DFT results

| Crystal | System | Functional | Remark | ¹¹⁵In Fermi contact hyperfine coupling [MHz] | ¹¹⁵In hyperfine coupling tensor principal component (smallest in magnitude) [MHz] | ¹¹⁵In A-tensor principal value (middle by absolute value) [MHz] | Principal ¹¹⁵In hyperfine coupling constant of greatest magnitude [MHz] |
|---|---|---|---|---|---|---|---|
| amorphous InGaZnO4 with a low mass density of 5.24 g cm⁻³ | In atom (neighbours O at 2.13, 2.15, 2.15, 2.21 and 2.37 Å; nearest metal Ga at 3.00 Å; 5.47 Å from the defect) at an O vacancy holding one H (charge 0; as H on metal; the missing O was bonded to 2 Ga and 1 Zn; nearest metals Ga at 1.7 Å, Ga at 1.8 Å, Zn at 3.1 Å, Zn at 3.4 Å and In at 3.8 Å) | r2SCAN meta-GGA | not checked against measurements; a learned potential made the glass; this method's Ga and In couplings were 30 to 70% too small in two measured radicals; the isotropic part lacks core polarization; this form is never the stable one in HSE06 | 34.9 | 34.6 | 34.7 | 35.2 |